| Crystal | Space group | System | Theory | Energy relative to the unstrained cell [meV/atom] | Uniaxial stress, positive in tension [GPa] |
|---|---|---|---|---|---|
| CsAcTeSe | No. 160 | uniaxial [11-20] strain of +1% | rev-vdW-DF2 | 0.456 | 0.354 |